[r2SCAN+rVV10] one sodium atom on an unsupported 1H-MoSe2 monolayer with two neighbouring columns of selenium removed, where it lands: electrons lost by Na according to Bader charge analysis = 0.89 e, Hirshfeld magnetic moment of Na = 0.00 Bohr magnetons, net spin magnetization = 1 Bohr magnetons, shortest Na-Se distance = 2.88 angstrom, shortest Na-Mo distance = 3.26 angstrom
[DFT (r2SCAN)] single interstitial Na atom in a-SiO2, charge +1, mean over cells (remark: a learned potential made the glass): Bader charge of Na at the migration saddle point = 0.94 e, net spin moment at the transition state of migration = 0 Bohr magnetons, shortest interatomic distance to Na at the migration transition state = 2.39 angstrom, transition-state strain energy of the glass matrix for migration = 0.39 eV
[DFT (r2SCAN)] zinc selenide in F-43m, Na interstitial at the (111) intrinsic stacking fault, charge +1: Bader charge of Na at the lowest-energy site in the fault = 0.82 e, distance between sodium and its closest atom at the energetically most favorable site in the fault = 2.747 angstrom, QTAIM charge of Na at a site remote from the fault = 0.81 e, Na nearest-neighbour distance far from the fault plane = 2.688 angstrom